With HSE06 hybrid DFT, we obtain for Ge on Ga's site next to a vacancy of N in wurtzite GaN in P63mc (charge +1, spin 1/2, about C3v symmetry, nucleus: Ga with 3 N at 1.94 Å, 3.19 Å from the atom with the most spin, mean of 3 alike) (remark: the isotropic part lacks core polarization) a ⁶⁹Ga A-tensor eigenvalue of least magnitude of 259 MHz, a gallium-69 hyperfine parameter along the principal axis of second-strongest coupling of 260 MHz and a principal value of A(⁶⁹Ga) with the greatest magnitude of 309 MHz.
Calculations on the Si–Ca complex (Si_Ga–Ca_Ga) in β-gallia (charge +1, spin 1/2, on the Ga site with 4 O at a mean 1.84 Å and the Ga site with 6 O at a mean 2.00 Å, about C1 symmetry, nucleus: Ga with 4 O at 1.81 to 1.91 Å, 1.91 Å from the atom with the most spin) with HSE06 hybrid DFT (remark: the isotropic part lacks core polarization) yield a ⁶⁹Ga A-tensor eigenvalue of least magnitude of -70.5 MHz, a gallium-69 hyperfine parameter along the principal axis of second-strongest coupling of -74.9 MHz and a principal value of A(⁶⁹Ga) with the greatest magnitude of -77.2 MHz.